{"compound": "O vacancy with added SH near the a-Al2O3/a-InGaZnO4 interface", "system": "0.2 Å into the amorphous InGaZnO4 from interface 1", "method": "HISS", "remark": "one site in one model; shallow levels aren't counted; the passivant doesn't stay bonded at the defect; a more oxidized form may be more stable", "thermodynamically stable charge state with EF at the valence band maximum of amorphous InGaZnO4 [e]": 5}
{"compound": "C on O's site near the interface of amorphous SiO2 on amorphous InGaZnO4", "system": "1.7 Å into the amorphous InGaZnO4 from interface 1", "method": "TASK", "remark": "one site in one model; shallow levels aren't counted; includes a wider rearrangement of the stack; its depth differs with its charge", "thermodynamically stable charge state with EF at the valence band maximum of amorphous InGaZnO4 [e]": 6, "q at EF = E_CBM of amorphous InGaZnO4 [e]": -2}